Computed values

| compound | symmetry | case | theory | remark | result |
|---|---|---|---|---|---|
| S₂Sc₂Se | I4̄m2 | - | PBEsol | - | mean atomic volume 24 A^3/atom |
| MoSi₈Ta₂W | Cmm2 | (010) surface plane, slab thickness = 12.0 Å | RPBE | - | average DOS within approximately ±0.2 eV of the Fermi level 0.458 states/eV per atom |
| ordered TiGa₀.₂₅Al₀.₇₅ | Pmmm | - | r²SCAN | - | average DOS within approximately ±0.4 eV of the Fermi level 0.761 states/eV per atom |
| HfS₂Se₂Sn | - | 2D sheet | HSEsol | doubtful: the step to a band edge, which was taken from another method's bands, may not hold here | calculated energy band gap 0.0 eV |
| Ni3InBi | P-6m2 | Ga substituting for In, 1 in 6 | PBE | - | cell length a 4.317 angstrom; c 5.163 angstrom; average distance from the impurity site to the 8 nearest atoms 2.649 angstrom; volume change per atom -1.086 % |
| ordered Ta₀.₅Nb₀.₅P | Imm2 | substitutional Ge on the P site (GeP) (next to 4 Nb and 2 Ta), sublattice concentration 1/18 | r²SCAN | - | ΔE_sub 1.9 eV |
| Hf₂N₅W₂Zr | Imm2 | - | PET-OMat-S (machine-learned potential) | - | formation energy from the elements -1.1 eV/atom |
| Al₃AsPSb | P3m1 | substitutional Si on the Al site (SiAl) (next to 3 As and 1 Sb), 16.7% Si-doped | r²SCAN | - | cell length a 4.121 angstrom; c 9.814 angstrom; average distance from the impurity site to the 4 nearest atoms 2.476 angstrom; volume change per atom -0.224 % |
| GaAl2Sb3 | - | (11-20) film, about 9 Å thick ({110} on the underlying cubic axes), with P for the outermost Sb | PBE+D3(BJ) | - | conduction band minimum below the vacuum level 4.2 eV |
| Al₂As₂GaP | P3m1 | neutral antisite P on the As sublattice (PAs) (next to 4 Al), simulation box of 24 atoms | PBE | - | average outward displacement of the defect's nearest neighbors -0.059 angstrom; maximum host-atom displacement 0.067 angstrom |
| rock-salt TiN | Fm-3m | (001) surface, 6.4 Å film | PBE | - | average DOS within approximately ±0.2 eV of the Fermi level 0.417 states/eV per atom |
| InAlPSb | R3m | - | PBEsol | - | cell length a 4.213 angstrom; c 21.08 angstrom; mass per unit volume 4.527 g/cm^3; average nearest-neighbor distance 2.555 angstrom; shortest interatomic distance 2.509 angstrom |